Calculated properties

## gaseous Ga(tBu), name: (tert-butyl)gallium
B2GP-PLYP-D3(BJ)//ωB97X-D3(BJ) results
ionization energy without geometry relaxation: 7.13 eV

## gaseous Te(SMe)2, name: bis(methanethiolato)tellurium
B2GP-PLYP-D3(BJ)//ωB97X-D3(BJ) results
remark: not checked against measurements
ionization energy without geometry relaxation: 8.21 eV
adiabatic ionization energy: 7.81 eV
adiabatic electron affinity (AEA): 1.06 eV
vertical detachment energy (VDE) of the anion: 2.17 eV

## gaseous Fe(NO)2, name: dinitrosyliron
PBE0-D3(BJ)//ωB97X-D3(BJ) results
remark: not checked against measurements; not a one-electron transition, so may not be a spectrum's first strong band
ionization energy without geometry relaxation: 9.51 eV

## gaseous MoO2Cl(OMe), name: chloro(methoxo)dioxomolybdenum
PBE0-D3(BJ)//ωB97X-D3(BJ) results
remark: not checked against measurements
ionization energy without geometry relaxation: 11.17 eV
adiabatic ionization energy: 10.64 eV
E(neutral) − E(anion) with both at the neutral equilibrium geometry: 0.96 eV
adiabatic electron affinity (AEA): 1.90 eV
vertical detachment energy (VDE) of the anion: 2.67 eV

## gaseous ZrF(NMe2), name: (dimethylamido)fluorozirconium
B2GP-PLYP-D3(BJ)//ωB97X-D3(BJ) results
remark: not checked against measurements; a ground state's spin is unsure
ionization energy without geometry relaxation: 6.29 eV
adiabatic ionization energy: 6.01 eV
E(neutral) − E(anion) with both at the neutral equilibrium geometry: 0.60 eV
adiabatic electron affinity (AEA): 0.70 eV

## gaseous SiF(OH)2, name: fluorodihydroxosilicon
B2GP-PLYP-D3(BJ)//ωB97X-D3(BJ) results
remark: not checked against measurements
ionization energy without geometry relaxation: 8.95 eV
adiabatic ionization energy: 7.40 eV
E(neutral) − E(anion) with both at the neutral equilibrium geometry: 0.86 eV
adiabatic electron affinity (AEA): 1.56 eV
vertical detachment energy (VDE) of the anion: 2.54 eV

## gaseous SnCl4(NH3), name: amminetetrachlorotin
PBE0-D3(BJ)//ωB97X-D3(BJ) results
remark: not checked against measurements
ionization energy without geometry relaxation: 10.66 eV
adiabatic ionization energy: 9.83 eV
E(neutral) − E(anion) with both at the neutral equilibrium geometry: 0.98 eV
adiabatic electron affinity (AEA): 2.12 eV
vertical detachment energy (VDE) of the anion: 3.60 eV

## gaseous CHFCl, name: chlorofluoromethyl radical
CCSD(T)//ωB97X-D3(BJ) results
remark: not checked against measurements
ionization energy without geometry relaxation: 9.20 eV
E(neutral) − E(anion) with both at the neutral equilibrium geometry: 0.03 eV
vertical detachment energy (VDE) of the anion: 2.32 eV